Formula; System; Theory; Remark; Result
W (110), bare; "ZrCl4 adsorbed on a full inhibitor layer of (dimethylamino)trimethylsilane (bound by SiMe3(NMe2) → SiC5H14N* + ½ H2; 2.0 per nm²), less one molecule per cell,, surface cell area 1.48 nm²"; transition-state theory on r2SCAN+rVV10; "not checked against measurements; with estimated vibrations"; "activation energy for molecular desorption from the Arrhenius equation at 250 °C 3.81 eV; log10 of the prefactor of molecular desorption in s⁻¹ at 250 °C 17.7; log10 k_des (k_des in s⁻¹) for desorption of the intact molecule at 150 °C -27.7; log10 k_des (k_des in s⁻¹) for desorption of the intact molecule at 250 °C -19.0; log10 k_des (k_des in s⁻¹) for desorption of the intact molecule at 350 °C -13.2"
amorphous HfO2 with 6.7 OH per nm²; "(cyclopentadienyl)tris(dimethylamido)hafnium adsorbed on a full inhibitor layer of butanethiol (bound by BuSH + OH* → C4H9S* + H2O; 3.3 per nm²), 1.19 nm² cell"; transition-state theory on optB88-vdW//r2SCAN+rVV10; "not checked against measurements; one patch of a glass that a learned potential made; with estimated vibrations"; "activation energy for molecular desorption from the Arrhenius equation at 250 °C 0.97 eV; log10 k_des (k_des in s⁻¹) for desorption of the intact molecule at 150 °C 7.5; log10 k_des (k_des in s⁻¹) for desorption of the intact molecule at 250 °C 9.8; log10 k_des (k_des in s⁻¹) for desorption of the intact molecule at 350 °C 11.2"
amorphous SiO2 with 4.1 OH per nm²; PH3 adsorbed, 1.45 nm² cell; transition-state theory on rev-vdW-DF2//r2SCAN+rVV10; "not checked against measurements; one patch of a glass that a learned potential made; the slab has a lower form"; "activation energy for molecular desorption from the Arrhenius equation at 250 °C 0.35 eV; log10 k_des (k_des in s⁻¹) for desorption of the intact molecule at 150 °C 10.5; log10 k_des (k_des in s⁻¹) for desorption of the intact molecule at 250 °C 11.3; log10 k_des (k_des in s⁻¹) for desorption of the intact molecule at 350 °C 11.9; log10 k_des (k_des in s⁻¹) for desorption of the intact molecule at 450 °C 12.2"
amorphous Si3N4 with 4.3 NH2 and 4.3 NH per nm²; "RuO4 adsorbed on a full inhibitor layer of 1,2,4-triazole (bound by triazole + NH2* → C2H2N3* + NH3; 3.4 per nm²), less one molecule per cell,, 1.16 nm² cell"; transition-state theory on rev-vdW-DF2//r2SCAN+rVV10; "not checked against measurements; one patch of a glass that a learned potential made; the slab has a lower form; with estimated vibrations"; "activation energy for molecular desorption from the Arrhenius equation at 250 °C 0.41 eV; log10 k_des (k_des in s⁻¹) for desorption of the intact molecule at 150 °C 10.6; log10 k_des (k_des in s⁻¹) for desorption of the intact molecule at 250 °C 11.5; log10 k_des (k_des in s⁻¹) for desorption of the intact molecule at 350 °C 12.1"
Ru (0001), bare; "AlCl3 adsorbed on a full inhibitor layer of aniline (bound by aniline → C6H6N* + ½ H2; 1.9 per nm²), less one molecule per cell,, surface cell area 1.57 nm²"; transition-state theory on optB88-vdW//r2SCAN+rVV10; "not checked against measurements; with estimated vibrations"; "activation energy for molecular desorption from the Arrhenius equation at 250 °C 2.42 eV; log10 k_des (k_des in s⁻¹) for desorption of the intact molecule at 150 °C -11.8; log10 k_des (k_des in s⁻¹) for desorption of the intact molecule at 250 °C -6.3; log10 k_des (k_des in s⁻¹) for desorption of the intact molecule at 350 °C -2.5"
bare a-Al2O3; "MoO2Cl2 adsorbed on a full inhibitor layer of (dimethylamino)trimethylsilane (bound by SiMe3(NMe2) → SiC4H12N* + CH3*; 0.9 per nm²), surface cell area 1.11 nm²"; transition-state theory on r2SCAN+rVV10; "not checked against measurements; one patch of a glass that a learned potential made; with estimated vibrations"; "activation energy for molecular desorption from the Arrhenius equation at 400 °C 1.71 eV; log10 of the prefactor of molecular desorption in s⁻¹ at 400 °C 18.9; log10 k_des (k_des in s⁻¹) for desorption of the intact molecule at 250 °C 2.4; log10 k_des (k_des in s⁻¹) for desorption of the intact molecule at 400 °C 6.1; log10 k_des (k_des in s⁻¹) for desorption of the intact molecule at 550 °C 8.5"
TiN(100) (clean surface); (3-aminopropyl)triethoxysilane adsorbed, surface cell area 1.16 nm²; transition-state theory on r2SCAN+rVV10; "not checked against measurements; crowded by its periodic images"; "activation energy for molecular desorption from the Arrhenius equation at 250 °C 2.92 eV; log10 of the prefactor of molecular desorption in s⁻¹ at 250 °C 22.8; log10 k_des (k_des in s⁻¹) for desorption of the intact molecule at 150 °C -12.0; log10 k_des (k_des in s⁻¹) for desorption of the intact molecule at 250 °C -5.3; log10 k_des (k_des in s⁻¹) for desorption of the intact molecule at 350 °C -0.8; log10 k_des (k_des in s⁻¹) for desorption of the intact molecule at 450 °C 2.4"